- single Cu adatom at a B-type step on Cu(111) with Ni in every other edge site: transition-state theory on RPBE with r2SCAN+rVV10's prefactor (remark: the same calculation in r2SCAN+rVV10 missed its lab check on barriers; the added element's arrangement is assumed) rate per path of hopping along the step's foot (25 °C) 1.3e+06 s⁻¹, rate per path of hopping along the step's foot (100 °C) 2.4e+07 s⁻¹, rate per path of hopping along the step's foot (250 °C) 6.5e+08 s⁻¹, rate per path of hopping along the step's foot (400 °C) 4e+09 s⁻¹
- single Ir adatom at an A-type step on Ir(111) with Zn in every other edge site: transition-state theory on r2SCAN+rVV10 (remark: this method missed its lab check on barriers; the adatom is metastable, as it's lower once it enters or rearranges the surface; the added element's arrangement is assumed) rate per path of hopping along the step's foot (25 °C) 6.6e-12 s⁻¹, rate per path of hopping along the step's foot (100 °C) 4e-07 s⁻¹, rate per path of hopping along the step's foot (250 °C) 0.12 s⁻¹, rate per path of hopping along the step's foot (400 °C) 120 s⁻¹
- single Rh adatom at a B-type step on Rh(111) with Ge in every other edge site: transition-state theory on PBEsol (remark: the same calculation in r2SCAN+rVV10 missed its lab check on barriers; the adatom is metastable, as it's lower once it enters or rearranges the surface; the added element's arrangement is assumed) rate per path of hopping along the step's foot (25 °C) 0.29 s⁻¹, rate per path of hopping along the step's foot (100 °C) 110 s⁻¹, rate per path of hopping along the step's foot (250 °C) 98000 s⁻¹, rate per path of hopping along the step's foot (400 °C) 4.2e+06 s⁻¹
- a single Ni adatom at a close-packed step of Mo(110): transition-state theory on RPBE with r2SCAN+rVV10's prefactor (remark: the same calculation in r2SCAN+rVV10 missed its lab check on barriers) rate per path of hopping along the step's foot (25 °C) 150000 s⁻¹, rate per path of hopping along the step's foot (100 °C) 4.5e+06 s⁻¹, rate per path of hopping along the step's foot (250 °C) 2.3e+08 s⁻¹, rate per path of hopping along the step's foot (400 °C) 2e+09 s⁻¹